First-principles data

Calculations on a Cl atom (bonded to Ta, and to Ti of the surface; one of 4 alike) of intact adsorbed TaCl5 on bare (100) face of TiN (coverage 0.86 per nm²) with PBEsol ΔSCF on r²SCAN+rVV10 geometries (remark: not checked against measurements) yield a ΔE$_B$(Cl 2p3/2) + Φ(adsorbate-free surface), relative to the average over 5 Cl bonded to Ta in gaseous TaCl$_5$ of -3.78 eV.

With HSE06 ΔSCF on r²SCAN+rVV10 geometries, we obtain for a Cl atom (bonded to Si, and to Al of the surface; one of 2 alike) of intact adsorbed SiH2Cl2 on AlN(0001), with three F for every four top Al atoms (coverage 1.00 per nm²) (remark: not checked against measurements; the slab has an unscreened polarization field; at best metastable, as a reacted form is lower; a bond of the surface opens) an E$_B$(Cl 2p3/2) − E$_B$(Cl 2p3/2, Cl bonded to Si in SiH$_2$Cl$_2$ gas) of 0.42 eV.

With r²SCAN ΔSCF on r²SCAN+rVV10 geometries, we obtain for a Cl atom (in BCl2; bonded to B) of the adsorbed product of the step BCl3 → BCl2* + Cl* on clean (0001) face of Al$_2$O$_3$ in the alpha phase (coverage 0.73 per nm²) (remark: not checked against measurements; the product may have lower forms) an E$_B$(Cl 2p3/2) − E$_B$(Cl 2p3/2, Cl bonded to B in BCl$_3$ gas) of -0.08 eV, an initial-state contribution to the Cl 2p3/2 core-level shift relative to Cl bonded to B in gas-phase BCl$_3$ of 1.01 eV and a final-state contribution to the Cl 2p3/2 core-level shift relative to Cl bonded to B in gas-phase BCl$_3$ of -1.09 eV.

Calculations on a Cl atom (bonded to 2 Hf of the surface) of reacted SiH3Cl (split into SiH3 (on O) and Cl (on Hf)) on bare monoclinic HfO2(-111) (coverage 0.76 per nm²) with HSE06 ΔSCF on r²SCAN+rVV10 geometries (remark: not checked against measurements; other products may be lower) yield an E$_B$(Cl 2p3/2) − E$_B$(Cl 2p3/2, Cl bonded to Si in SiH$_3$Cl gas) of -2.82 eV.

Calculations on a Cl atom (bonded to Mo; one of 2 alike) of intact adsorbed MoOCl4 on (2×2)-O_fcc/Ir(111) at θ_O = 0.25 (coverage 0.98 per nm²) with PBEsol ΔSCF on r²SCAN+rVV10 geometries (remark: not checked against measurements; at best metastable, as a reacted form is lower) yield a Cl 2p3/2 binding energy shift relative to Cl bonded to Mo in gas-phase MoOCl$_4$ (work function of the adsorbate-free surface added) of -2.61 eV.